First-principles data

Fm-3m Na2S(111) on Fm-3m Na2Se(111); r2SCAN+rVV10 with HSE06 band edges; VBO (Na2S − Na2Se) -0.520 eV; CBO (Na2S − Na2Se) 0.118 eV
cubic carbon(100) with a silica(001) (P4_12_12) overlayer; r2SCAN+rVV10 with HSE06 band edges; VBO (SiO2 − C) -2.91 eV; CBO (SiO2 − C) -0.662 eV
F-43m SiC(110) on F-43m GaN(110); r2SCAN+rVV10 with HSE06 band edges; VBO (SiC − GaN) 0.634 eV; CBO (SiC − GaN) -0.147 eV [experimental value: the interface of SiC with GaN: valence band offset = 1.02 eV (in size, on 6H-SiC, type-II), conduction band offset = 0.62 eV (in size, on 6H-SiC, type-II)]
cubic carbon(110) with a sulvanite-type copper tantalum telluride (110) overlayer; r2SCAN+rVV10 with HSE06 band edges; VBO (Cu3TaTe4 − C) 1.19 eV; CBO (Cu3TaTe4 − C) -2.48 eV
Fm-3m BaF2(111) on R-3m YOF(0001); r2SCAN+rVV10 with HSE06 band edges; VBO (BaF2 − YOF) -2.08 eV; CBO (BaF2 − YOF) 0.0977 eV
P63/mmc WSe2(0001) on P3121 Te(10-10), fit 2; r2SCAN+rVV10 with HSE06 band edges; VBO (WSe2 − Te) -0.470 eV; CBO (WSe2 − Te) 0.533 eV
orthorhombic Pb2OClF(010) with a cubic sodium chloride (100) overlayer; r2SCAN+rVV10 with HSE06 band edges; VBO (NaCl − Pb2OClF) -0.708 eV; CBO (NaCl − Pb2OClF) 2.64 eV
Fm-3m PbSe(100) on Fm-3m SrSe(100); r2SCAN+rVV10 with HSE06 band edges; VBO (PbSe − SrSe) 1.33 eV; CBO (PbSe − SrSe) -1.30 eV